Computed values

Calculations on ordered NiBr0.5Cl1.5 (space group P1) (36% unlike-species pairs, P1 ordering) with r2SCAN+rVV10 (remark: doubtful: the gap is so narrow that the bands may be inverted) yield a reciprocal of the direction-averaged inverse hole effective mass of 3.276 mₑ. Calculations on Sb3Ga3P2As4 (space group P3m1) with DFT (LDA) (remark: doubtful: it includes the strain energy of another functional's geometry) yield an E_form of 0.07 eV/atom.